First-principles data

We ran DFT (PBE) on Si$_8$Ti$_3$W$_3$Zr$_2$ [Pmm2, #25] (+1.5% uniaxial strain along [001]) and found that its electronic density of states near the Fermi level (within about 0.4 eV) is 0.586 states/eV per atom.
We ran DFT (PBEsol) on CuAu-ordered GaInSb$_2$ [P-4m2, #115] and found that its calculated density is 5.631 g/cm3, its average nearest-neighbor distance is 2.707 Å, its length of lattice vector a is 4.464 Å, its length of lattice vector c is 6.335 Å and its average nearest-neighbor distance at the 4-coordinate Sb site is 2.738 Å.